First-principles data

At the PBEsol level, the Sb_Ge defect (site 2 of 2) in ordered Hf0.5Zr0.5GeO4 (I-4, no. 82) (1 in 4) shows a calculated largest gap near EF of 1.888 eV and a calculated energy separation between the highest filled and lowest empty states of 0.000 eV.
At the LDA level, the P_S defect in molybdenite (molybdenum disulfide) (P63/mmc, no. 194) (under +1.5% of biaxial strain in the (0001) plane, 1 in 16) shows a calculated largest gap near EF of 0.224 eV and a calculated energy separation between the highest filled and lowest empty states of 0.000 eV.
At the LAK level, a neutral In-on-Ga antisite in InGaAl2N4 (Pm) (32-atom cell) shows a calculated largest gap near EF of 2.404 eV and a calculated energy separation between the highest filled and lowest empty states of 2.404 eV.
According to WC, Fe substituting for Mg in MgSbF5 (P21/c) (1 in 4) has a calculated largest gap near EF of 2.173 eV and a calculated energy separation between the highest filled and lowest empty states of 0.284 eV.
At the LAK level, CaMg4O5 (R-3m) shows a calculated largest gap near EF of 5.075 eV and a calculated energy separation between the highest filled and lowest empty states of 5.075 eV.
At the PW91 level, the Vac_Si[0] defect in ordered Sn0.25Ge0.25Si0.5O2 (Cmmm, no. 65) (24-atom cell) (remark: doubtful: the moment doesn't fit the electron count, so bands are partly filled on this k-mesh) shows a calculated largest gap near EF of 2.293 eV and a calculated energy separation between the highest filled and lowest empty states of 0.000 eV.
At the PBE+D3(BJ) level, ordered In0.5Al0.5P0.5As0.5 (Pmm2, no. 25) shows a calculated largest gap near EF of 1.108 eV and a calculated energy separation between the highest filled and lowest empty states of 1.108 eV.
According to RPBE, the Al_Si defect in ringwoodite (magnesium orthosilicate) (1 in 8) has a calculated largest gap near EF of 4.814 eV and a calculated energy separation between the highest filled and lowest empty states of 0.000 eV. In the lab, undoped Mg2SiO4 (forsterite, Pnma) shows a band gap of 8.7 eV (300 K, normal-incidence specular reflectance).